Calculations on LiTcO4 (space group Cmcm) with mTASK yield an effective mass of electrons of 2.32 mₑ.

With DFT-HSE06, we obtain for Fr2NiF6 (space group Fm-3m) (biaxial ε∥ = -0.75%, (001) plane) (remark: doubtful) an effective mass of electrons of 4.97 mₑ.

Calculations on ilmenite-type CaSnO3 (sheared by +1.5% between the [0001] and [1-100] axes) with DFT-HSE06 yield an effective mass of electrons of 0.38 mₑ.

With DFT-r2SCAN, we obtain for V2CoIrSi2 (space group P-4m2) (remark: doubtful) an effective mass of electrons of 0.37 mₑ.

Calculations on Pb5S2I6 (space group C2/m) with DFT (LDA) yield an effective mass of electrons of 0.42 mₑ.

With mTASK, we obtain for CSe2 (space group Cmce) an effective mass of electrons of 1.81 mₑ.

With DFT-PBEsol, we obtain for CsKI2O6 (space group Pm) (+0.75% biaxial strain in the (001) plane) an effective mass of electrons of 0.54 mₑ.

Calculations on CuNCO (space group P2_1/m) (biaxial ε∥ = -1.5%, (001) plane) with HSE06+D3 yield an effective mass of electrons of 1.14 mₑ.

With PBEsol+D3(BJ), we obtain for Cs3Rb2CuSbP (space group R3m) an effective mass of electrons of 0.20 mₑ.

Calculations on C18H16N2O4 (space group P-1) (-1% biaxial strain in the (100) plane) with rVV10 (remark: doubtful) yield an effective mass of electrons of 3.01 mₑ.

With rVV10, we obtain for C3H12GaN (space group R3m) (remark: doubtful) an effective mass of electrons of 2.17 mₑ.

With DFT-PBEsol, we obtain for ScBiS3 (space group P-1) an effective mass of electrons of 1.64 mₑ.